Calculated properties

According to GGA-PBEsol, tetragonal Au2CdZn (space group I4/mmm, tetragonal) has a lowest optical phonon at the zone centre (negative if imaginary) of 72.17 cm⁻¹.

At the HSE level, cubic GaInNb6 (space group Pm-3, cubic) (-1.2% uniaxial strain along [111]) shows a computed band gap of 0.00 eV.

At the r²SCAN level, HfZr2SiO8 (space group Immm) shows a density of 6.265 g/cm³, a mean distance to the nearest neighbour of 1.913 Å, a lattice constant a of 6.221 Å, a lattice constant b of 6.618 Å, a lattice constant c of 6.657 Å and a mean distance from the Zr site to its 6 nearest neighbours of 2.090 Å.

At the LDA level, tetragonal CaCo2Ge2 (space group I4/mmm, tetragonal) shows a density of states within about 0.4 eV of the Fermi level of 0.566 states/eV per atom.

At the optPBE-vdW level, Ta2WAl (space group P4/mmm) shows a lowest optical phonon at the zone centre (negative if imaginary) of 113.8 cm⁻¹.

According to GGA-PBEsol, BaSrMnZn2As2O2 (space group I4mm) has a formation energy of -1.34 eV/atom.

According to GGA-PBEsol, orthorhombic Hg3Se2Te (space group Cmc21, orthorhombic) (-2% uniaxial strain along [001]) has a volume of 30.6 Å³/atom.

At the CHGNet 0.3.0 (machine-learned potential) level, Mn4FeRu3Ni4Ga4 (space group P-43m) (+1.5% uniaxial strain along [111], other dimensions held) shows an energy relative to the unstrained cell of 1.478 meV/atom and a uniaxial stress, positive in tension of 2.960 GPa.

At the r²SCAN level, monoclinic SSeSn4Te2 (space group C2/m, monoclinic) shows a formation energy of -0.32 eV/atom.

At the MACE-MPA-0 (machine-learned potential) level, orthorhombic-I O2Zr (+1.5% shear strain between [010] and [001]) shows an energy relative to the unstrained cell of 0.821 meV/atom and a shear stress of 1.495 GPa.

In experiments on unstrained Cu2GeS4Zn (phase not stated), the refractive index is 2.65 (at 886 nm, at photon energy 1.4 eV). At the M06 level, orthorhombic Cu2GeS4Zn (space group Ama2, orthorhombic) (-3% biaxial strain in the (001) plane) (remark: doubtful: the result may owe much to the strain of another method's geometry) shows an onset of strong absorption (10 per μm) of 2.948 eV, a reflectance at 589 nm of 22.66 %, a refractive index at 589 nm of 2.817, an extinction coefficient at 589 nm of 0.001, a refractive index at 193 nm of 2.732 and an extinction coefficient at 193 nm of 1.231.

At the GGA-PBEsol level, Co3Ge (space group Cmcm) (no spin) shows a lattice constant a of 6.247 Å, a lattice constant b of 7.501 Å, a lattice constant c of 3.685 Å, a density of 9.594 g/cm³ and a mean distance to the nearest neighbour of 2.356 Å.

At the BEEF-vdW level, cubic Ca6Cd2N (space group Fm-3m, cubic) (-0.5% biaxial strain in the (111) plane) shows a density of states within about 0.2 eV of the Fermi level of 0.812 states/eV per atom, an energy relative to the unstrained cell of 0.353 meV/atom and a mean in-plane stress, positive in tension of -0.342 GPa.

According to GGA-PBEsol, trigonal Ni3Pb4Pt2 (space group P3m1, trigonal) has a density of states within about 0.2 eV of the Fermi level of 0.526 states/eV per atom, a shear modulus (Hill average) of 40.83 GPa, a Young's modulus (Hill average) of 109.8 GPa, an elastic constant C11 of 165.9 GPa, an elastic constant C12 of 100.8 GPa and an elastic constant C13 of 77.76 GPa.

According to r²SCAN, tetragonal InTe (+2.4% uniaxial strain along [001], other dimensions held) has a median energy of the optical transitions of 3.263 eV, an energy relative to the unstrained cell of 3.270 meV/atom and a uniaxial stress, positive in tension of 1.328 GPa.

At the r²SCAN level, tetragonal ScTl5Zr4 (space group P4/mmm, tetragonal) (remark: doubtful: the cells may be in different spin or electronic states, so their differences needn't come from the stated change) shows a density of states within about 0.2 eV of the Fermi level of 0.662 states/eV per atom.

According to GGA-PBEsol, hexagonal Hf3Pd2Sn3 (space group P-62m, hexagonal) has a volume of 19.8 Å³/atom.

At the WC level, orthorhombic HgMgSe5Zn3 (space group Imm2, orthorhombic) shows a hole mass (harmonic mean over directions) of 0.264 m_e.

At the r²SCAN level, hexagonal Co5Lu (space group P6/mmm, hexagonal) shows a density of states within about 0.2 eV of the Fermi level of 1.195 states/eV per atom, a spin polarisation near the Fermi level of -75.21 % and a largest spin moment on one atom of 1.789 μB.

According to r²SCAN, Pd2BiTe (space group P-6m2) (+2.4% uniaxial strain along [1-100], other dimensions held) has a mean distance to the nearest neighbour of 2.845 Å, a shortest distance from Te to its first shell of neighbours of 2.853 Å and a longest distance from Te to its first shell of neighbours of 2.868 Å.

At the r²SCAN level, hexagonal CSiZr2 (space group P63/mmc, hexagonal) (+0.5% biaxial strain in the (0001) plane) shows a volume of 16.3 Å³/atom.

According to r²SCAN, Mn3GeSn2 (space group P6/mmm) (no spin) has a volume of 16.4 Å³/atom.

According to GGA-PBEsol, rhombohedral AlIn2O6Ru (space group R-3, rhombohedral) (on the lattice of Bi2RuAlO6) has a density of states within about 0.2 eV of the Fermi level of 0.445 states/eV per atom, a spin polarisation near the Fermi level of -97.47 % and a largest spin moment on one atom of 0.786 μB.

According to r²SCAN, monoclinic InLaSbSe4Tl (space group P2/m, monoclinic) (remark: doubtful: the gap is so narrow that the bands may be inverted) has a hole mass (harmonic mean over directions) of 0.335 m_e.